[HSE06 hybrid DFT] Pb₂HfTiO₆ (space group I4/m, tetragonal), (001) plane strained biaxially by +1.6%: calculated band-gap energy = 3.47 eV
[DFT-LDA] MgZnPI (space group P3m1, trigonal), (0001) plane strained biaxially by +1.6%: calculated band-gap energy = 0.63 eV